With HSE, we obtain for Hf3Pd2Cu2As4 (Pm) a theoretical VBM–CBM gap of 0.0 eV.

With r²SCAN, we obtain for Ba2GeSi2 (C2/m) a theoretical VBM–CBM gap of 0.0 eV.

Experimentally, Cr(OH)3 (phase not stated) has an optical gap of 2.4 eV (passive film on Cr in sulfuric acid, composition approximate, photocurrent spectroscopy). Calculations on Cr(OH)3 (R-3) with HSE yield a theoretical VBM–CBM gap of 4.4 eV.

With HSE, we obtain for SrLaON (P4/mmm) a theoretical VBM–CBM gap of 1.2 eV.

With r²SCAN, we obtain for Sr2Ca2Cu3GaO9 (Ima2) a theoretical VBM–CBM gap of 0.0 eV.

Calculations on Zr2ON2 (P1) with HSE yield a theoretical VBM–CBM gap of 2.9 eV.

Calculations on MnTiWO6 (P-31c) with HSE yield a theoretical VBM–CBM gap of 3.3 eV.

With HSE, we obtain for RuSbO4 (I41md) a theoretical VBM–CBM gap of 1.4 eV.

With HSE, we obtain for TaNi2Se6 (C2/m) a theoretical VBM–CBM gap of 0.0 eV.

With HSE, we obtain for NH4I3 (Pnma) a theoretical VBM–CBM gap of 2.6 eV.

Calculations on ordered ScTe0.5Se0.5 (P63/mmc) with HSE yield a theoretical VBM–CBM gap of 0.0 eV.

With r²SCAN, we obtain for Ca4Mg3Ga (P4/mmm) a theoretical VBM–CBM gap of 0.0 eV.

With HSE, we obtain for K3Na2F6 (C2/m) a theoretical VBM–CBM gap of 0.0 eV.

With HSE, we obtain for CrTiV2O10 (P-4m2) a theoretical VBM–CBM gap of 2.6 eV.

With r2SCAN+U, we obtain for Ba3LaMn2O8 (Amm2) a theoretical VBM–CBM gap of 0.0 eV.

Calculations on Mg30FeVO32 (P4/mmm) with r2SCAN+U yield a theoretical VBM–CBM gap of 2.4 eV.

Calculations on CuGaW2O8 (C2/c) with HSE yield a theoretical VBM–CBM gap of 1.8 eV.

Calculations on LiYOSe (P4/nmm) with HSE yield a theoretical VBM–CBM gap of 3.5 eV.

With HSE, we obtain for BaNiPdO4 (Imma) a theoretical VBM–CBM gap of 1.9 eV.

Calculations on Ca2ZrSnO6 (R3) with HSE yield a theoretical VBM–CBM gap of 6.0 eV.

With r²SCAN, we obtain for Ra2PbTeO6 (Fm-3m) a theoretical VBM–CBM gap of 2.3 eV.

Calculations on Tl2PbSn (P4mm) with HSE yield a theoretical VBM–CBM gap of 0.0 eV.

With HSE, we obtain for BaYZn3CoO7 (Cmc21) a theoretical VBM–CBM gap of 2.9 eV.

Calculations on Bi3Sb2 (Cm) with r2SCAN+rVV10 yield a theoretical VBM–CBM gap of 0.0 eV.